Simulation summary

NbS2H, Se_S in a sheet, sublattice concentration 1/18
functional: DFT (PBEsol)
remark: doubtful
electron affinity (EA): 4.29 eV

MgZn3Se3Te in P3m1, (11-20) surface, 10.3 Å film
functional: r2SCAN meta-GGA
electron affinity (EA): 3.43 eV

BaSrPBr in R3m, (11-20) surface, 4.5 Å film
functional: DFT (PBEsol)
electron affinity (EA): 1.92 eV

orthorhombic Ga2STe2(100) surface in Imm2, 8.2 Å slab
functional: DFT-LDA
electron affinity (EA): 4.10 eV

tetragonal LuAgTe2(100) surface in P-421m, 10.3 Å slab
functional: HISS
electron affinity (EA): 4.42 eV

monoclinic TiSnS4(010) surface in P21/c, 9.2 Å slab
functional: r2SCAN meta-GGA
electron affinity (EA): 5.05 eV

orthorhombic Pb4SnTe5(100) surface in Immm, 6.8 Å slab
functional: HSE03
electron affinity (EA): 4.34 eV

Fr2HgF2Cl2 in I4/mmm, (100) surface, 12.4 Å film
functional: DFT (PBEsol)
electron affinity (EA): 3.39 eV

BaCdBiF, film, in (100) orientation,, ca. 9 Å thick, in the ordered crystal's own setting
functional: AM05
electron affinity (EA): 1.90 eV

Cu2SnBr6, neutral Cu-on-Sn antisite in a sheet, 36-atom cell
functional: HISS
remark: doubtful
electron affinity (EA): 6.67 eV

Pt3PdSe8, two-dimensional (2D) nanosheet
functional: MS1
electron affinity (EA): 4.57 eV

monoclinic WTiO4(001) surface in P21, 5.1 Å slab
functional: r²SCAN+rVV10
electron affinity (EA): 5.76 eV